Calculations on cubic Sr3AsBr3 (Pm-3m) with PBEsol yield an electron effective mass m* of 0.37 m₀.